{"compound": "Li2MoSiN4", "space_group": "I-4, tetragonal", "method": "r2SCAN meta-GGA", "minimum Si–N interatomic distance [angstrom]": 1.74, "minimum Mo–N interatomic distance [angstrom]": 1.85, "minimum Li–N interatomic distance [angstrom]": 2.11}
{"compound": "Cr12Al17", "space_group": "I-43m, cubic", "method": "r2SCAN meta-GGA", "shortest Cr–Cr distance [angstrom]": 2.35, "minimum Cr–Al interatomic distance [angstrom]": 2.64, "shortest Al–Al distance [angstrom]": 2.72}
{"compound": "Y3Sc2Ge3", "space_group": "P6_3/mcm, hexagonal", "method": "r2SCAN meta-GGA", "minimum Y–Ge interatomic distance [angstrom]": 2.89, "minimum Sc–Ge interatomic distance [angstrom]": 2.98}
{"compound": "Ba3CuNb2O9", "space_group": "C2/m", "method": "r2SCAN meta-GGA", "minimum Nb–O interatomic distance [angstrom]": 1.91, "minimum Cu–O interatomic distance [angstrom]": 1.95, "minimum Ba–O interatomic distance [angstrom]": 2.85}
{"compound": "LaCr6S8", "space_group": "R-3, rhombohedral", "method": "r2SCAN meta-GGA", "minimum Cr–S interatomic distance [angstrom]": 2.34, "minimum La–S interatomic distance [angstrom]": 2.87}
{"compound": "Ba3Cu11", "space_group": "Immm, orthorhombic", "method": "r2SCAN meta-GGA", "shortest Cu–Cu distance [angstrom]": 2.45, "minimum Ba–Cu interatomic distance [angstrom]": 2.99}
{"compound": "Y2Fe15Al2", "space_group": "R-3m, rhombohedral", "method": "r2SCAN meta-GGA", "shortest Fe–Fe distance [angstrom]": 2.45, "shortest Al–Al distance [angstrom]": 2.59, "minimum Y–Fe interatomic distance [angstrom]": 3.04}
{"compound": "Fr3InSb2", "space_group": "Ibam", "method": "r²SCAN+rVV10", "minimum In–Sb interatomic distance [angstrom]": 2.93, "minimum Fr–Sb interatomic distance [angstrom]": 3.80}
{"compound": "Sc3MnCo8", "space_group": "R3m, rhombohedral", "method": "r2SCAN meta-GGA", "shortest Co–Co distance [angstrom]": 2.38, "minimum Sc–Co interatomic distance [angstrom]": 2.75, "minimum Mn–Co interatomic distance [angstrom]": 2.80}
{"compound": "BaAl2S4", "space_group": "I422, tetragonal", "method": "r²SCAN+rVV10", "minimum Al–S interatomic distance [angstrom]": 2.26, "minimum Ba–S interatomic distance [angstrom]": 3.27}
{"compound": "NaBa3NbS6", "space_group": "R-3c, rhombohedral", "method": "r²SCAN+rVV10", "minimum Nb–S interatomic distance [angstrom]": 2.48, "minimum Na–S interatomic distance [angstrom]": 2.88, "minimum Ba–S interatomic distance [angstrom]": 3.16}
{"compound": "Ca2Pd3AuSi4", "space_group": "P-4m2, tetragonal", "method": "r2SCAN meta-GGA", "shortest Si–Si distance [angstrom]": 2.36, "minimum Pd–Si interatomic distance [angstrom]": 2.45, "minimum Au–Si interatomic distance [angstrom]": 2.50, "minimum Ca–Si interatomic distance [angstrom]": 3.21}
{"compound": "KH2PO2", "space_group": "C2/c", "method": "r2SCAN meta-GGA", "minimum H–P interatomic distance [angstrom]": 1.42, "minimum P–O interatomic distance [angstrom]": 1.51, "minimum K–O interatomic distance [angstrom]": 2.73}
{"compound": "K3MnBrF6", "space_group": "P4/mbm, tetragonal", "method": "r²SCAN+U", "minimum Mn–F interatomic distance [angstrom]": 1.81, "minimum K–F interatomic distance [angstrom]": 2.82, "minimum K–Br interatomic distance [angstrom]": 3.02}
{"compound": "Ba3Pd3Pt", "space_group": "C2/m, monoclinic", "method": "r2SCAN meta-GGA", "shortest Pd–Pd distance [angstrom]": 2.63, "minimum Pd–Pt interatomic distance [angstrom]": 2.69, "minimum Ba–Pd interatomic distance [angstrom]": 3.10}
{"compound": "FeNb2O6", "space_group": "P4_2/mnm, tetragonal", "method": "r²SCAN+U", "minimum Nb–O interatomic distance [angstrom]": 1.97, "minimum Fe–O interatomic distance [angstrom]": 2.10}
{"compound": "La2MgAlN", "space_group": "P4/mmm", "method": "r2SCAN meta-GGA", "minimum Mg–N interatomic distance [angstrom]": 2.19, "minimum La–N interatomic distance [angstrom]": 2.57, "minimum La–Al interatomic distance [angstrom]": 3.38}
{"compound": "YRhPtSi2", "space_group": "P4/nmm, tetragonal", "method": "r2SCAN meta-GGA", "minimum Rh–Si interatomic distance [angstrom]": 2.41, "minimum Pt–Si interatomic distance [angstrom]": 2.42, "minimum Y–Pt interatomic distance [angstrom]": 3.13}
{"compound": "CuSc2NpO8", "space_group": "C2/m, monoclinic", "method": "r²SCAN+U", "remark": "Its Cu is formally divalent, but has no moment here. Opposed spins weren't tried, and may lie lower and have a far wider gap, so this state and its values may be false", "minimum Cu–O interatomic distance [angstrom]": 1.83, "minimum Np–O interatomic distance [angstrom]": 1.85, "minimum Sc–O interatomic distance [angstrom]": 2.05}
{"compound": "TaW3", "space_group": "Immm, orthorhombic", "method": "r2SCAN meta-GGA", "shortest W–W distance [angstrom]": 2.74, "minimum Ta–W interatomic distance [angstrom]": 2.77}
{"compound": "Sr6PaO8", "space_group": "Fm-3m", "method": "r2SCAN meta-GGA", "minimum Pa–O interatomic distance [angstrom]": 2.26, "minimum Sr–O interatomic distance [angstrom]": 2.57}
{"compound": "K4SrCl6", "space_group": "R-3c", "method": "r²SCAN+rVV10", "minimum Sr–Cl interatomic distance [angstrom]": 2.83, "minimum K–Cl interatomic distance [angstrom]": 3.12}
{"compound": "Nb6Cr5Mn", "space_group": "Immm, orthorhombic", "method": "r2SCAN meta-GGA", "minimum Nb–Cr interatomic distance [angstrom]": 2.67, "minimum Nb–Mn interatomic distance [angstrom]": 2.67}
{"compound": "Co7Ge4", "space_group": "P-6m2, hexagonal", "method": "r2SCAN meta-GGA", "minimum Co–Ge interatomic distance [angstrom]": 2.29, "shortest Co–Co distance [angstrom]": 2.34}
{"compound": "Cs4NiAs2", "space_group": "R-3m, rhombohedral", "method": "r²SCAN+rVV10", "minimum Ni–As interatomic distance [angstrom]": 2.22, "minimum Cs–Ni interatomic distance [angstrom]": 3.65, "minimum Cs–As interatomic distance [angstrom]": 3.66}
{"compound": "MgAgAu4Al2", "space_group": "R-3m, rhombohedral", "method": "r2SCAN meta-GGA", "minimum Mg–Au interatomic distance [angstrom]": 2.71, "minimum Au–Al interatomic distance [angstrom]": 2.74, "minimum Ag–Au interatomic distance [angstrom]": 2.81}
{"compound": "ScMg2Au3", "space_group": "P4/mmm, tetragonal", "method": "r2SCAN meta-GGA", "minimum Mg–Au interatomic distance [angstrom]": 2.84, "minimum Sc–Au interatomic distance [angstrom]": 2.90}
{"compound": "NaYb2TaO6", "space_group": "Pmn2_1, orthorhombic", "method": "r2SCAN meta-GGA", "minimum Ta–O interatomic distance [angstrom]": 1.95, "minimum Na–O interatomic distance [angstrom]": 2.13, "minimum Yb–O interatomic distance [angstrom]": 2.19}
{"compound": "PbPuO5", "space_group": "C2/c, monoclinic", "method": "r2SCAN meta-GGA", "minimum Pu–O interatomic distance [angstrom]": 1.83, "minimum Pb–O interatomic distance [angstrom]": 2.37}
{"compound": "TiPd6Ag", "space_group": "P4/mmm, tetragonal", "method": "r2SCAN meta-GGA", "minimum Ti–Pd interatomic distance [angstrom]": 2.72, "shortest Pd–Pd distance [angstrom]": 2.73, "minimum Pd–Ag interatomic distance [angstrom]": 2.80}
{"compound": "TlSrAsS4", "space_group": "P21/m", "method": "r²SCAN+rVV10", "minimum As–S interatomic distance [angstrom]": 2.15, "minimum Sr–S interatomic distance [angstrom]": 2.99, "minimum Tl–S interatomic distance [angstrom]": 3.20}
{"compound": "Sr2Au3InSn4", "space_group": "P-4m2", "method": "r2SCAN meta-GGA", "minimum Au–Sn interatomic distance [angstrom]": 2.67, "minimum In–Sn interatomic distance [angstrom]": 2.87, "minimum Sr–Au interatomic distance [angstrom]": 3.53}